Calculated properties

BiMg2KRbSb (No. 44) / PBEsol / CBM effective mass 0.10 m₀
Cd2Pb4S3Se3 (No. 12) / LDA (remark: doubtful: the gap is so narrow that the bands may be inverted) / CBM effective mass 0.17 m₀
Fe4Si5Ge3 (C2) / SCAN (remark: doubtful) / CBM effective mass 7.78 m₀
KCsS (No. 129) / r2SCAN / CBM effective mass 0.32 m₀
Mg3S2Se (Cm) / PBEsol / CBM effective mass 0.23 m₀
BeMgSe2 (No. 8) / r2SCAN (remark: doubtful) / CBM effective mass 0.43 m₀
Cd4HgSSe4 (Imm2) / r2SCAN / CBM effective mass 0.08 m₀
CaCu2GeS4 (I-42m) / PBEsol / CBM effective mass 0.22 m₀
AuRb2K3O2Te (No. 115) / r2SCAN / CBM effective mass 0.94 m₀
CaBaAs2 (No. 187) / HISS+SOC / CBM effective mass 0.22 m₀
ZrSnO3 (No. 148), nanosheet, 3 layers / r2SCAN+rVV10 / CBM effective mass 1.12 m₀
SnAg2BeS4 (No. 82) / HSE06 / CBM effective mass 0.23 m₀
indium monotelluride (InTe) (No. 166), nanosheet, 1 layer / vdW-DF2 / CBM effective mass 0.13 m₀
Bi2Sc6Se11S (No. 6) / PBEsol / CBM effective mass 1.06 m₀
Sn2Pb3Se2Te3 (No. 12) / r2SCAN (remark: doubtful) / CBM effective mass 0.14 m₀
CoLiRb2Cl6 (No. 164) / PBEsol (remark: doubtful) / CBM effective mass 1.92 m₀
strontium hexafluorotitanate (SrTiF6) (No. 166) / SOGGA / CBM effective mass 4.46 m₀
BiBaK (No. 194) / r2SCAN / CBM effective mass 0.13 m₀
Sr4SiGeO8 (No. 65) / HSE06 / CBM effective mass 0.41 m₀
CdPb2S2Se (No. 1) / optB88-vdW / CBM effective mass 0.26 m₀
tantalum pentoxide (Ta2O5) (No. 55) / BLYP / CBM effective mass 0.72 m₀
CuFrO (No. 63) / MS0 / CBM effective mass 0.68 m₀
Cs2LiFeCl6 (Fm-3m) / PBEsol (remark: not the ground state; doubtful) / CBM effective mass 2.66 m₀
ZnCsI3 (No. 12) / HSE06 / CBM effective mass 0.34 m₀
K2MgGeS4 (I-42m) / PBEsol / CBM effective mass 0.66 m₀
In3TaO4 (Imm2) / vdW-DF-C09 (remark: doubtful: it relaxed to a cell whose proportions differ from the given one's by over 8%) / CBM effective mass 0.40 m₀
In6P4SbAs (No. 21) / r2SCAN+rVV10 / CBM effective mass 0.04 m₀
Pt2ZrS2Se4 (No. 8), nanosheet, 4 layers / r2SCAN+D3(BJ) / CBM effective mass 0.48 m₀
Zn4SrO5 (No. 12) / r2SCAN / CBM effective mass 0.25 m₀
Cs2N3Br (P4/mbm) / PBEsol / CBM effective mass 0.69 m₀
zinc orthovanadate (Zn3V2O8) (No. 166) / LDA / CBM effective mass 3.41 m₀
Sr2Ba4N3H3 (No. 12) / PBEsol (remark: doubtful) / CBM effective mass 0.53 m₀